Calculated properties

MACE-MPA-0 (machine-learned potential) predicts that a two-dimensional structure of ordered W0.5Mo0.5Te2 has a ΔHf of -0.22 eV/atom.
r²SCAN predicts that Ir1 Pt6 Rh1 (space group P-6m2) has a cell length a of 5.464 Å, a unit cell dimension c of 4.658 Å, a crystal density of 20.21 g/cc, a ⟨dNN⟩ of 2.715 Å, a minimum distance from Rh to its nearest neighbors of 2.732 Å and a distance from rhodium to the furthest atom in its first coordination sphere of 2.808 Å.
rigid-ion Morse (force field) predicts that Ge1 O6 Si2 (space group C222) (under biaxial strain of +3% in the (100) plane, other dimensions fixed) has an energy relative to the unstrained structure of 23.44 meV per atom and a mean biaxial stress (tension positive) of 7.997 GPa.
HSE06@PBE predicts that F4 Pb1 Sn1 (space group C2221) has a calculated band gap Eg of 4.13 eV. As measured, F4 Pb1 Sn1 (fluorite, Fm-3m) has a band gap of 3.5 eV (quenched to room temperature).
PBEsol gives Si4 Ta1 Ti3 (space group Pmmm) (ε_biax = +3% in the (001) plane) an electronic DOS in a window of about ±0.2 eV centered on the Fermi energy of 0.628 states/eV per atom, an energy relative to the unstrained structure of 12.31 meV per atom and a mean biaxial stress (tension positive) of 4.394 GPa.
PBE predicts that ordered Sn0.5Ge0.25Si0.25 (space group R3m) has an electronic DOS in a window of about ±0.2 eV centered on the Fermi energy of 0.198 states/eV per atom and a ⟨vF⟩ of 5.136 10⁵ m/s.
PBEsol predicts that MoZrCN (space group P4/mmm) has an electronic DOS in a window of about ±0.2 eV centered on the Fermi energy of 0.463 states/eV per atom, a ⟨vF⟩ of 5.967 10⁵ m/s, a shear modulus (VRH average) of 176.6 GPa, a polycrystalline Young's modulus (Hill) of 442.6 GPa, a second-order elastic constant C11 of 587.6 GPa and a second-order elastic constant C12 of 268.5 GPa.
LDA predicts that HFeSe2 (space group Pnnm) (+1.5% biaxial strain in the (100) plane) has a net spin moment of 0.18 μB/atom.
PBE predicts that ordered In1.5Ga0.5S3 (space group R3) (+1.5% uniaxial deformation along [11-20]) has an average transverse strain of -0.509 %.
PBE gives ordered Mg0.5Zn0.5SnO2 (space group Pmmm) (remark: doubtful: it relaxed to a cell whose proportions differ from the given one's by over 8%) an average volume per atom of 14.0 Å³ per atom.
PBE predicts that pyrite-type CoSe2 has an electronic DOS in a window of about ±0.4 eV centered on the Fermi energy of 0.720 states/eV per atom.
GFN1-xTB (tight binding) predicts that B2 N1 P1 (space group Cmm2) (pressure: 4.5 GPa) has an average volume per atom of 11.2 Å³ per atom.
PBEsol predicts that Mg2SnSiN4 (space group I-4) (-2% biaxial strain in the (001) plane) has an average volume per atom of 12.0 Å³ per atom.
PBE predicts that Al6 Ta1 Ti1 (space group Cmmm) (remark: doubtful: it includes the strain energy of another functional's geometry) has a ΔHf of -0.37 eV/atom.
PBEsol predicts that AgPd2Sn (space group F-43m) has a crystal density of 11.13 g/cc, a ⟨dNN⟩ of 2.772 Å, a cell length a of 6.401 Å and a mean bond length between the Pd site and its 8 nearest neighbours of 2.772 Å.
GW (G0W0@LDA) predicts that ordered MoS1.5Se0.5 (space group P3m1) (ε_biax = -1.5% in the (0001) plane) (remark: doubtful) has a calculated Eg (direct) of 2.004 eV.
PBEsol gives ordered W0.5Mo0.5N (space group P3m1) (ε_biax = -1.5% in the (10-10) plane) an electronic DOS in a window of about ±0.2 eV centered on the Fermi energy of 0.331 states/eV per atom, an energy relative to the unstrained structure of 11.38 meV per atom and a mean biaxial stress (tension positive) of -12.37 GPa.
PET-OMat-S (machine-learned potential) predicts that marcasite FeS2 (space group Pnnm) (ε_biax = +3% in the (001) plane) has an energy relative to the unstrained structure of 21.95 meV per atom and a mean biaxial stress (tension positive) of 7.902 GPa.
GFN1-xTB (tight binding) gives Al3 As1 P2 (space group P3m1) a shear modulus (VRH average) of 34.44 GPa, a polycrystalline Young's modulus (Hill) of 88.65 GPa, a second-order elastic constant C11 of 123.4 GPa, a second-order elastic constant C12 of 46.51 GPa, a second-order elastic constant C13 of 38.39 GPa and a second-order elastic constant C33 of 131.3 GPa.
PBEsol gives O5 Sn1 W1 (space group Pm) a cell length a of 3.788 Å, a cell parameter along the b axis of 3.767 Å, a unit cell dimension c of 6.723 Å, a crystal density of 6.686 g/cc, a ⟨dNN⟩ of 1.891 Å and a β (conventional cell) of 97.96 degrees.
r²SCAN predicts that Ca2 Fe1 O6 Zr1 (space group Fm-3m) has a net spin moment of 0.20 μB/atom.
MACE-MPA-0 (machine-learned potential) gives cubic SrF2 (space group Fm-3m) (+2.4% biaxial strain in the (110) plane, other dimensions held) an energy relative to the unstrained structure of 8.507 meV per atom and a mean biaxial stress (tension positive) of 3.144 GPa.
PBE predicts that InGaNAs (space group R3m) (+1% uniaxial strain along [0001]) has an electronic DOS in a window of about ±0.2 eV centered on the Fermi energy of 0.115 states/eV per atom, an energy relative to the unstrained structure of 0.844 meV per atom and a stress along the uniaxial loading direction (positive for tension) of 1.379 GPa.
PBE gives Al2 Ga1 O6 Sc1 (space group R3) (ε_biax = +4.5% in the (0001) plane) (remark: without LO-TO splitting) an ω_max(Γ) of 618 cm-1.